DFT results

Q: What does DFT-r2SCAN give for hexagonal intermetallic HfTi3Al3 in P6_3/m?
A: The reflectance (450 nm) is 55 %, the reflectance (550 nm) is 53 %, the reflectance (633 nm) is 55 % and the reflectance (650 nm) is 55 %.

Q: What does DFT-r2SCAN give for rhombohedral Y8As4PS3 in R-3m?
A: The reflectance (450 nm) is 29 %, the reflectance (550 nm) is 24 %, the reflectance (633 nm) is 21 % and the reflectance (650 nm) is 19 %.

Q: What does DFT-r2SCAN give for YPd2Ga in Pnma?
A: The reflectance (450 nm) is 49 %, the reflectance (550 nm) is 50 %, the reflectance (633 nm) is 56 % and the reflectance (650 nm) is 56 %.

Task: estimate the DFT-r2SCAN result for rhombohedral intermetallic Y4MgZn2Ga in R-3m.
Answer: reflectance (450 nm) 56 %, reflectance (550 nm) 53 %, reflectance (633 nm) 50 % and reflectance (650 nm) 50 %

Q: What does DFT-r2SCAN give for orthorhombic intermetallic SrAu10Ga2 in Fmmm?
A: The reflectance (450 nm) is 64 %, the reflectance (550 nm) is 74 %, the reflectance (633 nm) is 75 % and the reflectance (650 nm) is 75 %.

Task: estimate the DFT-r2SCAN result for tetragonal intermetallic Ca2Cu3InGa4 in P-4m2.
Answer: reflectance (450 nm) 48 %, reflectance (550 nm) 65 %, reflectance (633 nm) 66 % and reflectance (650 nm) 65 %

Task: estimate the DFT-r2SCAN result for cubic vanadium manganese germanide (V6MnGe) in Pm-3.
Answer: reflectance (450 nm) 56 %, reflectance (550 nm) 63 %, reflectance (633 nm) 64 % and reflectance (650 nm) 64 %

Q: What does DFT-r2SCAN give for NbCr2P in Cmcm?
A: The reflectance (450 nm) is 53 %, the reflectance (550 nm) is 52 %, the reflectance (633 nm) is 55 % and the reflectance (650 nm) is 54 %.

Q: What does DFT-r2SCAN give for tetragonal YIr2GeSi in P4/nmm?
A: The reflectance (450 nm) is 45 %, the reflectance (550 nm) is 48 %, the reflectance (633 nm) is 57 % and the reflectance (650 nm) is 57 %.

Q: What does DFT-r2SCAN give for tetragonal intermetallic VMo5Cr4 in P4/mmm?
A: The reflectance (450 nm) is 59 %, the reflectance (550 nm) is 61 %, the reflectance (633 nm) is 61 % and the reflectance (650 nm) is 61 %.

Task: estimate the DFT-r2SCAN result for monoclinic intermetallic ScPt2 in C2/m.
Answer: reflectance (450 nm) 49 %, reflectance (550 nm) 51 %, reflectance (633 nm) 53 % and reflectance (650 nm) 53 %

Task: estimate the DFT-r2SCAN result for orthorhombic dysprosium iridium germanide (Dy2Ir3Ge5) in Ibam.
Answer: reflectance (450 nm) 43 %, reflectance (550 nm) 42 %, reflectance (633 nm) 42 % and reflectance (650 nm) 43 %

Q: What does DFT-r2SCAN give for Sc2HfZrO in P4/mmm?
A: The reflectance (450 nm) is 51 %, the reflectance (550 nm) is 55 %, the reflectance (633 nm) is 57 % and the reflectance (650 nm) is 58 %.

Q: What does DFT-r2SCAN give for orthorhombic intermetallic MgIn6Sn5 in Cmmm?
A: The reflectance (450 nm) is 88 %, the reflectance (550 nm) is 88 %, the reflectance (633 nm) is 88 % and the reflectance (650 nm) is 87 %.

Task: estimate the DFT-r2SCAN result for Ti3C2Sb in P63/mmc.
Answer: reflectance (450 nm) 43 %, reflectance (550 nm) 41 %, reflectance (633 nm) 56 % and reflectance (650 nm) 57 %

Q: What does DFT-r2SCAN give for trigonal intermetallic YPt2In2 in P-3m1?
A: The reflectance (450 nm) is 53 %, the reflectance (550 nm) is 55 %, the reflectance (633 nm) is 59 % and the reflectance (650 nm) is 59 %.

Q: What does DFT-r2SCAN give for cubic intermetallic Ta2MoRh in Fm-3m?
A: The reflectance (450 nm) is 64 %, the reflectance (550 nm) is 58 %, the reflectance (633 nm) is 54 % and the reflectance (650 nm) is 54 %.

Q: What does r²SCAN+rVV10 give for monoclinic yttrium aluminum telluride (Y6AlTe5) in C2/m?
A: The reflectance (450 nm) is 25 %, the reflectance (550 nm) is 33 %, the reflectance (633 nm) is 32 % and the reflectance (650 nm) is 32 %.

Task: estimate the DFT-r2SCAN result for monoclinic magnesium rhodium boride (MgRh6B5) in C2/m.
Answer: reflectance (450 nm) 45 %, reflectance (550 nm) 47 %, reflectance (633 nm) 47 % and reflectance (650 nm) 47 %

Task: estimate the r²SCAN+rVV10 result for tetragonal intermetallic La2GaBi4 in P-4m2.
Answer: reflectance (450 nm) 51 %, reflectance (550 nm) 52 %, reflectance (633 nm) 55 % and reflectance (650 nm) 55 %

Q: What does DFT-r2SCAN give for orthorhombic intermetallic Ti2Mn2Sn in Cmmm?
A: The reflectance (450 nm) is 50 %, the reflectance (550 nm) is 50 %, the reflectance (633 nm) is 49 % and the reflectance (650 nm) is 50 %.

Q: What does DFT-r2SCAN give for tetragonal lanthanum copper sulfide (La3Cu2S6) in I4/mmm?
A: The reflectance (450 nm) is 29 %, the reflectance (550 nm) is 25 %, the reflectance (633 nm) is 23 % and the reflectance (650 nm) is 22 %.

Task: estimate the DFT-r2SCAN result for AlB2-type ThNi2.
Answer: reflectance (450 nm) 58 %, reflectance (550 nm) 57 %, reflectance (633 nm) 60 % and reflectance (650 nm) 61 %

Task: estimate the DFT-r2SCAN result for hexagonal intermetallic CaCu2 in P6/mmm.
Answer: reflectance (450 nm) 53 %, reflectance (550 nm) 57 %, reflectance (633 nm) 59 % and reflectance (650 nm) 60 %

Task: estimate the DFT-r2SCAN result for tetragonal intermetallic LaMg4In15 in P4/mmm.
Answer: reflectance (450 nm) 84 %, reflectance (550 nm) 86 %, reflectance (633 nm) 87 % and reflectance (650 nm) 87 %

Q: What does DFT-r2SCAN give for MnPt6Cu in Fm-3m?
A: The reflectance (450 nm) is 67 %, the reflectance (550 nm) is 65 %, the reflectance (633 nm) is 65 % and the reflectance (650 nm) is 66 %.

Q: What does DFT-r2SCAN give for AuInSn in F-43m?
A: The reflectance (450 nm) is 64 %, the reflectance (550 nm) is 78 %, the reflectance (633 nm) is 74 % and the reflectance (650 nm) is 73 %.

Q: What does DFT-r2SCAN give for Sc2Au6Zn in P42/mnm?
A: The reflectance (450 nm) is 42 %, the reflectance (550 nm) is 57 %, the reflectance (633 nm) is 67 % and the reflectance (650 nm) is 67 %.

Q: What does DFT-r2SCAN give for tetragonal intermetallic Fe5Pt4 in I4/mmm?
A: The reflectance (450 nm) is 58 %, the reflectance (550 nm) is 60 %, the reflectance (633 nm) is 62 % and the reflectance (650 nm) is 61 %.

Task: estimate the DFT-r2SCAN result for tetragonal intermetallic MgHf2Ir2 in P4/mbm.
Answer: reflectance (450 nm) 46 %, reflectance (550 nm) 43 %, reflectance (633 nm) 44 % and reflectance (650 nm) 44 %

Task: estimate the DFT-r2SCAN result for LaRuAl4Si2 in P4/mmm.
Answer: reflectance (450 nm) 50 %, reflectance (550 nm) 53 %, reflectance (633 nm) 57 % and reflectance (650 nm) 56 %

Task: estimate the DFT-r2SCAN result for Zr4InBi2 in I-42d.
Answer: reflectance (450 nm) 45 %, reflectance (550 nm) 45 %, reflectance (633 nm) 48 % and reflectance (650 nm) 49 %